Simulation summary

| crystal | symmetry | system | method | remark | result |
|---|---|---|---|---|---|
| tetragonal Br5ClCs2Ta | I4mm | substitutional vanadium impurity at the Ta site, 1/4 substitution | HLE17 | - | near-Fermi-level density of states (DOS, window half-width ≈ 0.4 eV) 0.257 states/eV per atom; spin polarisation near the Fermi level 95.84 %; net spin magnetic moment per cell 4 μ_B; largest single-site spin moment (m_max) 2.338 μ_B |
| Au2InSn3 | P-6m2 | Al substituting for Sn (site 4 of 4), 1 in 18 | DFT (PBEsol) | doubtful | near-Fermi-level density of states (DOS, window half-width ≈ 0.4 eV) 0.455 states/eV per atom |
| Ti6Sn2Pt | P-62m | - | LAK | - | near-Fermi-level density of states (DOS, window half-width ≈ 0.4 eV) 0.896 states/eV per atom |
| orthorhombic Ta3W13 | Amm2 | substitutional Hf impurity at the Ta site (Hf_Ta) (next to 2 Ta and 6 W), 1/6 substitution | r2SCAN+SOC | - | near-Fermi-level density of states (DOS, window half-width ≈ 0.4 eV) 0.358 states/eV per atom |
| monoclinic Fe3NiPd4 | C2/m | substitutional Co impurity at the Fe site (Co_Fe) (next to 4 Fe and 8 Pd), 1/12 substitution | DFT (r2SCAN) | - | near-Fermi-level density of states (DOS, window half-width ≈ 0.4 eV) 0.674 states/eV per atom; spin polarisation near the Fermi level -63.27 %; net spin magnetic moment per cell 46.69 μ_B; largest single-site spin moment (m_max) 3.479 μ_B |
| RuN2 | Pnnm | Mo substituting for Ru, 1 in 8 | optPBE-vdW | - | near-Fermi-level density of states (DOS, window half-width ≈ 0.4 eV) 0.413 states/eV per atom |
| ZrTaMo2S8 | P-6m2 | As substituting for S (site 1 of 4), 1 in 32 | r2SCAN+D3(BJ) | - | near-Fermi-level density of states (DOS, window half-width ≈ 0.4 eV) 0.287 states/eV per atom |
| Y8As3PS4 | R-3m | neutral As-on-S antisite (site 2 of 2), 32-atom cell | optPBE-vdW | - | near-Fermi-level density of states (DOS, window half-width ≈ 0.4 eV) 0.311 states/eV per atom |
| V6RhCo | Pm-3 | - | DFT (PBEsol) | - | near-Fermi-level density of states (DOS, window half-width ≈ 0.4 eV) 0.995 states/eV per atom |
| orthorhombic PSe2Sr4 | Cmcm | substitutional As impurity at the P site (As_P), 1/6 substitution | DFT (PBEsol) | - | near-Fermi-level density of states (DOS, window half-width ≈ 0.4 eV) 0.478 states/eV per atom |
| orthorhombic AlNiRuTi | Pmmm | substitutional Au impurity at the Ru site (Au_Ru), 1/8 substitution | r2SCAN+rVV10 | - | near-Fermi-level density of states (DOS, window half-width ≈ 0.4 eV) 0.671 states/eV per atom |
| tetragonal PdRu3Sc4 | P4/mmm | substitutional Cu impurity at the Pd site (Cu_Pd), 1/4 substitution | hybrid DFT (HSE06) | - | near-Fermi-level density of states (DOS, window half-width ≈ 0.4 eV) 0.385 states/eV per atom |
| cubic Ba2InO6Pt | Fm-3m | substitutional P impurity at the O site (P_O), 1/24 substitution | DFT (LDA) | - | near-Fermi-level density of states (DOS, window half-width ≈ 0.4 eV) 0.518 states/eV per atom |
| rhombohedral CHf2Sb | R-3m | substitutional Si impurity at the Sb site (Si_Sb), 1/7 substitution | DFT (r2SCAN) | - | near-Fermi-level density of states (DOS, window half-width ≈ 0.4 eV) 0.493 states/eV per atom |
| MnCo10Ni | Pmm2 | - | HSEsol | - | near-Fermi-level density of states (DOS, window half-width ≈ 0.4 eV) 0.353 states/eV per atom; spin polarisation near the Fermi level -44.85 %; largest single-site spin moment (m_max) 3.510 μ_B |
| Nb3B2 | P4/mbm | - | v2-sregTM | - | near-Fermi-level density of states (DOS, window half-width ≈ 0.4 eV) 0.311 states/eV per atom |
| W5Ge4Si6 | I4mm | - | DFT (r2SCAN) | - | near-Fermi-level density of states (DOS, window half-width ≈ 0.4 eV) 0.148 states/eV per atom; polycrystalline shear modulus in the Voigt-Reuss-Hill approximation 185.8 GPa; Young's modulus E in the Hill approximation 432.7 GPa; c11 409.8 GPa; c12 118.2 GPa; c13 95.00 GPa |
| cubic Ag9In4 | P-43m | - | DFT (PBEsol) | - | near-Fermi-level density of states (DOS, window half-width ≈ 0.4 eV) 0.216 states/eV per atom |
| tetragonal IrMnPt2 | P4/mmm | substitutional Cu impurity at the Ir site (Cu_Ir), 1/8 substitution | DFT (PBEsol) | - | near-Fermi-level density of states (DOS, window half-width ≈ 0.4 eV) 0.869 states/eV per atom; net spin magnetic moment per cell 0.064 μ_B; largest single-site spin moment (m_max) 3.453 μ_B |
| K2MgCoH6 | P-3 | neutral K interstitial, 30-atom cell | hybrid DFT (HSE06) | - | near-Fermi-level density of states (DOS, window half-width ≈ 0.4 eV) 0.080 states/eV per atom; spin polarisation near the Fermi level 100 %; net spin magnetic moment per cell 4 μ_B; largest single-site spin moment (m_max) 1.043 μ_B |
| orthorhombic La4Te7 | Cmm2 | neutral Te vacancy (V_Te) (6-fold site), 33-atom host supercell | DFT (LDA) | - | near-Fermi-level density of states (DOS, window half-width ≈ 0.4 eV) 0.182 states/eV per atom |
| trigonal Al3Hf3NiPt2 | P31m | - | DFT (PBEsol) | - | near-Fermi-level density of states (DOS, window half-width ≈ 0.4 eV) 0.370 states/eV per atom |
| WAlO4 | Pmmm | - | LAK | - | near-Fermi-level density of states (DOS, window half-width ≈ 0.4 eV) 0.184 states/eV per atom |
| LaCuGa | P31m | neutral Ga vacancy, 27-atom cell | N12 | - | near-Fermi-level density of states (DOS, window half-width ≈ 0.4 eV) 0.723 states/eV per atom |